SiMe4 adsorbed on β-Si3N4(0001) with 6.0 F and 6.0 NH per nm², coverage 0.67 per nm², intact / r²SCAN+rVV10 / slab deformation energy 0.01 eV / deformation energy of the adsorbate 0.01 eV / adsorbate-surface interaction energy relative to the deformed fragments -0.39 eV / dispersion component of the adsorption energy from the nonlocal correlation functional -0.28 eV